DFT results

With r2SCAN+rVV10, we obtain for Ba2MnSe4 in Pnma an electrons per atom (filled shells, Ba 5p) of 6.0, a band centre from the Fermi level (filled shells, Ba 5p) of -12.96 eV, an electrons per atom (filled shells, Mn 3d) of 5.5, a band centre from the Fermi level (filled shells, Mn 3d) of -2.99 eV, an electrons per atom (filled shells, Se 4p) of 5.0 and a band centre from the Fermi level (filled shells, Se 4p) of -2.35 eV.

Calculations on VPdAsO in P4/nmm with r²SCAN yield an electrons per atom (filled shells, As 4p) of 3.6, a band centre from the Fermi level (filled shells, As 4p) of -3.39 eV, an electrons per atom (filled shells, O 2p) of 4.9 and a band centre from the Fermi level (filled shells, O 2p) of -5.59 eV.

Calculations on C10H4O2S2 in P21/c with r2SCAN+rVV10 yield an electrons per atom (filled shells, C 2p) of 2.7, a band centre from the valence band top (filled shells, C 2p) of -4.70 eV, an electrons per atom (filled shells, H 1s) of 0.7, a band centre from the valence band top (filled shells, H 1s) of -6.05 eV, an electrons per atom (filled shells, O 2p) of 4.6 and a band centre from the valence band top (filled shells, O 2p) of -3.07 eV.

With r²SCAN, we obtain for orthorhombic LaYPtAu in Amm2, orthorhombic an electrons per atom (filled shells, La 5d) of 2.3, a band centre from the Fermi level (filled shells, La 5d) of -2.67 eV, an electrons per atom (filled shells, La 4f) of 0.2, a band centre from the Fermi level (filled shells, La 4f) of -2.42 eV, an electrons per atom (filled shells, Y 4d) of 1.9 and a band centre from the Fermi level (filled shells, Y 4d) of -2.35 eV.

Calculations on tetragonal Zr4RhGa in I422, tetragonal with r²SCAN yield an electrons per atom (filled shells, Ga 4p) of 2.5 and a band centre from the Fermi level (filled shells, Ga 4p) of -2.34 eV.

Calculations on tetragonal Sr2Zn4In3Sn in P-4m2, tetragonal with r²SCAN yield an electrons per atom (filled shells, Sn 5s) of 1.6, a band centre from the Fermi level (filled shells, Sn 5s) of -7.32 eV, an electrons per atom (filled shells, Sn 5p) of 3.3 and a band centre from the Fermi level (filled shells, Sn 5p) of -2.93 eV.

Calculations on tetragonal Y2Rh5SnB2 in P4/mbm, tetragonal with r²SCAN yield an electrons per atom (filled shells, Y 4d) of 2.0, a band centre from the Fermi level (filled shells, Y 4d) of -3.30 eV, an electrons per atom (filled shells, Rh 4d) of 8.3, a band centre from the Fermi level (filled shells, Rh 4d) of -3.06 eV, an electrons per atom (filled shells, Sn 5s) of 1.3 and a band centre from the Fermi level (filled shells, Sn 5s) of -8.54 eV.

With r²SCAN, we obtain for tetragonal Y2Ir3CuP4 in P-4m2, tetragonal an electrons per atom (filled shells, Y 4d) of 2.2, a band centre from the Fermi level (filled shells, Y 4d) of -3.16 eV, an electrons per atom (filled shells, Ir 5d) of 7.9, a band centre from the Fermi level (filled shells, Ir 5d) of -3.80 eV, an electrons per atom (filled shells, Cu 3d) of 9.7 and a band centre from the Fermi level (filled shells, Cu 3d) of -3.60 eV.

Calculations on monoclinic MgPt3Si2 in C2/m, monoclinic with r²SCAN yield an electrons per atom (filled shells, Pt 5d) of 9.0, a band centre from the Fermi level (filled shells, Pt 5d) of -4.34 eV, an electrons per atom (filled shells, Si 3p) of 3.0 and a band centre from the Fermi level (filled shells, Si 3p) of -4.71 eV.

With r²SCAN, we obtain for cubic WFe4Ru in F-43m, cubic an electrons per atom (filled shells, W 5d) of 5.0, a band centre from the Fermi level (filled shells, W 5d) of -2.95 eV, an electrons per atom (filled shells, Fe 3d) of 6.7, a band centre from the Fermi level (filled shells, Fe 3d) of -2.70 eV, an electrons per atom (filled shells, Ru 4d) of 7.4 and a band centre from the Fermi level (filled shells, Ru 4d) of -2.66 eV.

With r2SCAN+rVV10, we obtain for triclinic C12H12I3N2Sb in P-1, triclinic an electrons per atom (filled shells, N 2p) of 3.5, a band centre from the valence band top (filled shells, N 2p) of -5.30 eV, an electrons per atom (filled shells, H 1s) of 0.7, a band centre from the valence band top (filled shells, H 1s) of -6.26 eV, an electrons per atom (filled shells, C 2p) of 2.8 and a band centre from the valence band top (filled shells, C 2p) of -5.55 eV.

With r²SCAN, we obtain for orthorhombic NiPd5Al2 in Pbam, orthorhombic an electrons per atom (filled shells, Ni 3d) of 8.7, a band centre from the Fermi level (filled shells, Ni 3d) of -1.89 eV, an electrons per atom (filled shells, Pd 4d) of 9.3, a band centre from the Fermi level (filled shells, Pd 4d) of -3.21 eV, an electrons per atom (filled shells, Al 3p) of 2.0 and a band centre from the Fermi level (filled shells, Al 3p) of -4.09 eV.

Calculations on orthorhombic Ce2Ru2In3 in Pnma, orthorhombic with r²SCAN yield an electrons per atom (filled shells, Ce 5d) of 2.3, a band centre from the Fermi level (filled shells, Ce 5d) of -2.54 eV, an electrons per atom (filled shells, Ce 4f) of 1.2, a band centre from the Fermi level (filled shells, Ce 4f) of -0.98 eV, an electrons per atom (filled shells, Ru 4d) of 7.3 and a band centre from the Fermi level (filled shells, Ru 4d) of -2.17 eV.

With r²SCAN, we obtain for tetragonal Y2CoNi3P4 in P-4m2, tetragonal an electrons per atom (filled shells, Y 4d) of 2.3, a band centre from the Fermi level (filled shells, Y 4d) of -3.66 eV, an electrons per atom (filled shells, Co 3d) of 7.9, a band centre from the Fermi level (filled shells, Co 3d) of -2.41 eV, an electrons per atom (filled shells, Ni 3d) of 8.8 and a band centre from the Fermi level (filled shells, Ni 3d) of -2.90 eV.

Calculations on CsAuH4 in C2/c with r²SCAN yield an electrons per atom (filled shells, Cs 5p) of 6.0, a band centre from the valence band top (filled shells, Cs 5p) of -6.44 eV, an electrons per atom (filled shells, Au 5d) of 9.4, a band centre from the valence band top (filled shells, Au 5d) of -2.62 eV, an electrons per atom (filled shells, H 1s) of 1.3 and a band centre from the valence band top (filled shells, H 1s) of -1.47 eV.

With r²SCAN, we obtain for rhombohedral Nb4Rh in R-3m, rhombohedral an electrons per atom (filled shells, Nb 4d) of 4.2, a band centre from the Fermi level (filled shells, Nb 4d) of -2.23 eV, an electrons per atom (filled shells, Rh 4d) of 8.1 and a band centre from the Fermi level (filled shells, Rh 4d) of -3.57 eV.